{"formula": "YAG (Al5Y3O12)", "sg": "Ia-3d", "case": "Ni_{Y} center", "xc": "DFT-r2SCAN", "Bader charge on Ni for defect charge state q = -1 [e]": 1.29, "Bader charge on Ni for defect charge state q = -2 [e]": 0.73}
{"formula": "Ni(111) with a single adatom", "case": "added Ni atom (originally bonded to 3 Ni) carrying 2 Cl and 1 N2H4, A = 1.30 nm² per surface cell", "xc": "r²SCAN+rVV10", "remark": "a state may be metastable", "Ni Bader charge [e]": 0.62, "sum of the Bader charges of the ligands [e]": -1.03, "Ni atom outward displacement [Å]": 0.15, "minimum bond length of the Ni atom to the surface [Å]": 2.35, "CN of Ni to the surface (remaining bonds, excluding ligands)": 3}
{"formula": "indium aluminum phosphide (InAlP2)", "sg": "P-4m2", "case": "Ni_{i} center", "xc": "DFT-r2SCAN", "Bader charge on Ni for defect charge state q = +2 [e]": 0.42, "Bader charge on Ni for defect charge state q = +1 [e]": 0.11, "Bader charge on Ni for defect charge state q = 0 [e]": -0.16}